[r2SCAN+D3(BJ)] rutile SnO2 (space group P42/mnm), +1.2% shear strain between [001] and [110]: energy relative to the unstrained cell = 0.543 meV/atom, shear stress = 1.208 GPa